Calculated properties

Calculations on Cu2ZnPbS2Se2 in Fmm2 (lattice fixed to that of Cu2ZnGeS2Se2) with DFT (PBEsol) yield a lowest q = 0 optical phonon frequency ν_opt (minus sign if imaginary) of 39.71 cm^-1.
With PET-OMat-S (machine-learned potential), we obtain for Re3N in P-6m2 a lowest q = 0 optical phonon frequency ν_opt (minus sign if imaginary) of 119.2 cm^-1.